Simulation summary

- product complex of the gas-phase protolysis Rh(hfac)(CO)2 + HCl → RhCl(CO)2 + Hhfac, singlet; Hhfac: hexafluoroacetylacetone (enol), hfac: hexafluoroacetylacetonate: PBE0-D3(BJ)//ωB97X-D3(BJ) (remark: not checked against measurements) enthalpy at 298 K with respect to the infinitely separated reactants -12.4 kJ/mol
- 6L MoS2 stack with AbA BcB AbA CaC AbA BcB stacking, stacking listed bottom to top, anions in uppercase: optB86b-vdW (remark: not checked against measurements) a (fixed at the monolayer value) 3.161 Å, potential step (top vacuum minus bottom vacuum) -59.1 mV, P_2D (out of plane, positive upward) -0.523 pC/m
- excess Rh atom in non-crystalline GeS2, EF = Eg/2 above the VBM: r2SCAN+rVV10 on r2SCAN geometries (remark: not checked against measurements; a learned potential made the glass; no lower charge was tried; the guest binds to a flaw of the glass in some cells) equilibrium charge state -1 e
- near-interface C_O plus F in an a-SiO2/a-InGaZnO4 stack, d_int = 5.4 Å (in a-InGaZnO4, from interface #1): HSE06 (remark: one site in one model; includes a wider rearrangement of the stack; an unsure charge correction; its depth differs with its charge; not checked against measurements) F dissociation energy to interstitial F 5.1 Å into a-InGaZnO4, EF at the CBM of a-InGaZnO4 2.03 eV
- W(110) with half a monolayer of O adsorbed at three-fold hollows in a (2×1) pattern, C atom (in C2H6In; bonded to 3 H and In; one of 2 alike) of the adsorbed product of the step InMe3 → InMe2* + Me*, adsorbed at an areal density of 0.88/nm²: r2SCAN+rVV10 (remark: the product may have lower forms) r(C-H) 1.09 Å, r(C-In) 2.18 Å, height along the surface normal, measured from the adsorbate-free slab's topmost heavy atom 2.5 Å
- Si-O bond breaking by HF2⁻(aq) in SiO2 modeled as a SiF3-OSi(OH)3 cluster, no extra explicit H2O, [etchant] = 1 M, associative mechanism: ωB97M-V/SMD//B3LYP-D4 (remark: this method missed its lab check; with so few waters the barrier may be far off) contribution of the gas-phase electronic energy to Δ‡G at T = 25 °C 68.4 kJ/mol, implicit solvation contribution to the free energy barrier at 25 °C -9.4 kJ/mol, ΔZPE term of the free-energy barrier ΔG‡ at 25 °C -8.7 kJ/mol, thermal correction to ΔH‡ at 25 °C (ZPE not included) -2.6 kJ/mol, entropy term (-TΔS) of the free energy barrier at 25 °C 7.7 kJ/mol
- HfZrO4 (space group Pc), Mg on Hf's site, polar orthorhombic phase, Hf and Zr in alternate (001) planes, charge -2, C1 symmetry, atom: the defect's Mg, with 7 O as neighbours: HSE06 at r2SCAN's lattice Einstein frequency along the stiffest axis (all other atoms fixed) 305 cm-1
- aqueous cleavage of the Si-Si bond of Si(OH)3-Si(OH)3 (a cluster model of silicon) by water, pure water, 3 explicit water molecules added, via the associative pathway: LC-ωPBE-D3(BJ)/SMD//B3LYP-D4 (remark: this method missed its lab check) Gibbs free energy of activation ΔG‡ at 25 °C for the greatest climb from the reactants or any previously reached minimum 123.9 kJ/mol, log10 of the Eyring rate constant per bond (s⁻¹) in pure water at 25 °C -8.9
- 4H-SiC, Cl-Sc pair (Cl_C–Sc_Si), 4H polytype, charge 0, Cs symmetry, atom: the defect's Cl, with 3 Si and 1 Sc as neighbours: r2SCAN Einstein frequency along the stiffest axis (all other atoms fixed) 308 cm-1, Einstein-oscillator wavenumber ν̃_E for one atom vibrating along its second-stiffest axis in an otherwise rigid lattice 285 cm-1, lowest vibrational wavenumber from the single-atom partial Hessian (all other atoms frozen) 251 cm-1, Einstein frequency along the stiffest axis (all other atoms fixed, 96-site supercell, single k-point) 305 cm-1
- alpha-quartz SiO2 (space group P3_221, no. 154), F-Ge pair (F_O–Ge_Si), ground-state configuration in each charge state: r2SCAN (remark: not checked against measurements) relaxation volume of the defect with charge 0 19.1 Å3
- underdense amorphous InGaZnO4 of density 5.24 g/cm³, O atom (bonded to 1 In, 1 Ga and 1 Zn; 2.89 Å from the defect) at an O vacancy holding two H (charge 0; as two H on metals; the missing O was bonded to 1 In, 1 Ga and 1 Zn; nearest metals Ga at 1.7 Å, Zn at 2.0 Å, In at 2.6 Å, Zn at 3.0 Å and In at 3.6 Å): LAK on r2SCAN geometries (remark: such values missed their lab check; a learned potential made the glass; includes a lasting rearrangement of the glass) ¹⁷O quadrupole coupling C_Q (eQV_zz/h) -4.05 MHz
- layered hexagonal GaN alloyed with Sr and Zr (4.17% and 4.17% of the cation sublattice, respectively), flat layers imposed, zero stress, one Ga44Sr2Zr2N48 special quasirandom structure (SQS): r2SCAN+rVV10 (remark: not checked against measurements) a lattice parameter 3.360 Å, c 4.724 Å
- wurtzite AlN (space group P63mc), S on N's site next to a vacancy of Al, charge +1, spin 3/2, about Cs symmetry, nucleus: Al with 4 N at 1.88 to 1.90 Å, 1.88 Å from the atom with the most spin: DD-PBE0 on HSE06 geometries (remark: the ground state is unsure) ²⁷Al quadrupolar coupling constant 3.54 MHz, site spin magnetisation (Voronoi-cell integration) -0.004 electrons
- amorphous Ga2O3, Ga atom (bonded to 5 O; to 4 O without the defect; 3.51 Å from the defect) at an O vacancy (charge +2; the missing O was bonded to 3 Ga; nearest metals Ga at 1.9 Å, Ga at 2.4 Å, Ga at 2.7 Å, Ga at 3.0 Å and Ga at 3.2 Å): r2SCAN (remark: such values missed their lab check; a learned potential made the glass) ⁷¹Ga NMR quadrupolar coupling parameter C_Q -19.2 MHz, asymmetry ηQ of the quadrupole coupling tensor 0.84
- amorphous InGaZn4O7 with an amorphous HfO2 overlayer, Hf atom (bonded to 5 O at 2.03 to 2.22 Å and 1 N at 2.34 Å; bonded to the added N; 0.4 Å into the amorphous HfO2 from the interface) at an O vacancy with added N (charge +1; 0.2 Å into the amorphous HfO2 from the interface) in a stack: r2SCAN ΔSCF on HSE06 geometries (remark: atoms' shifts narrowly missed their lab check; one small model of the interface; the frozen core made Hf's shifts 21% too large in test molecules) defect-induced shift in the Hf 4f binding energy of the same atom 0.12 eV
- adsorbate-free Si(100) with tilted dimers in a p(2×2) arrangement, band of the Si-Cl stretch of Cl bonded to Si (one mode per cell) at the reacting site after the step MoO2Cl2 → MoO2Cl* + Cl*, computational cell 1.2 nm² in area: rev-vdW-DF2 (remark: the product may have lower forms) harm. freq. 508 cm-1
- Pbcn-phase HfO2 with Al and V substituting 9.38% and 9.38% of the cations, respectively, zero stress, one Hf26Al3V3O64 special quasirandom structure (SQS): PBEsol (remark: not checked against measurements) calculated E_gap (counting any defect levels) 2.02 eV
- the reaction SiH3Cl* → SiH3* + Cl* on Ni/Si-terminated NiSi(111) precovered with 1.9 (EtCp) per nm², 1.54 nm² cell: r2SCAN+rVV10//rev-vdW-DF2 (remark: not checked against measurements; an adsorbed state may be short-lived) ΔE of reaction with adsorbates at infinite separation -1.27 eV
- cubic NbN (space group Fm-3m, no. 225), stretched along [111] with all other stress components relaxed to a constant 2 GPa hydrostatic tension, stress and strain in excess of their hydrostatic values: PBEsol (remark: in r2SCAN the structure is unstable, or nearly so, even before it's strained) true stress at 27.5% tensile strain 63.9 GPa, true stress at 30% tensile strain 70.5 GPa, true stress at 32.5% tensile strain 76.6 GPa, true stress at 35% tensile strain 82.4 GPa, true stress at 37.5% tensile strain 87.5 GPa, true stress at 40% tensile strain 91.9 GPa
- hexagonal Os (space group P6_3/mmc, no. 194), N interstitial defect, in equilibrium with NH3 and H2 at 1 bar each, compound phases excluded: PBEsol on rescaled r2SCAN geometries (remark: the same calculation in r2SCAN missed its lab check on heats of solution) common logarithm of the equilibrium N-to-host atom ratio in solid solution at 100 °C -52.9, common logarithm of the equilibrium N-to-host atom ratio in solid solution at 400 °C -28.8, common logarithm of the equilibrium N-to-host atom ratio in solid solution at 800 °C -17.5
- adsorbed CH3CH2OH → adsorbed CH2CH2OH + adsorbed H on Rh(111) bearing 2.5 Me-amd ligands per nm², 1.57 nm² cell, Me-amd: N,N'-dimethylacetamidinate: RPBE//rev-vdW-DF2 (remark: any barrier to entering the layer is left out) transition-state energy relative to the gas-phase reactant 1.43 eV
- dissociation of adsorbed AlH3(N(CH3)3) into adsorbed AlH3 and adsorbed N(CH3)3 on Mo(110) with 5.3 I nm⁻² preadsorbed, slab area 1.12 × 10⁻¹⁴ cm² per cell: r2SCAN+rVV10//rev-vdW-DF2 (remark: the same calculation in rev-vdW-DF2 missed its lab check on clean surfaces' barriers; it may split as it lands; the layer rearranges into a higher form than its reference, and a lower one may exist; no saddle, and the path may rise further) barrier along the proposed path, relative to the adsorbed reactant 1.78 eV
- bare InP(110), surface In atom (bonded to 3 P, and to C of the adsorbate; level with the adsorbate-free surface's top heavy atom) beside the adsorbed product of the step ZnEt2 → ZnEt* + Et*, coverage 0.68 per nm²: PBEsol ΔSCF on r2SCAN+rVV10 geometries (remark: its lab check passed, but had no case like this; its calibration, in a metal, may not carry over; the product may have lower forms) In 3d5/2 core-level binding energy (CLBE, from the surface's pre-adsorption vacuum level, aligned to one measured peak) 448.83 eV
- 5-coordinated surface site of FeF3 (01-12), reaction Fe(acac)3* → Fe vacancy + Fe(acac)3(g) at a top Fe atom (originally bonded to 5 F), periodic surface cell, 1.33 nm² in area: r2SCAN+rVV10 (remark: not checked against measurements; a state may be metastable; another spin state is close in energy; crowded by its periodic images) etch product desorption energy 3.42 eV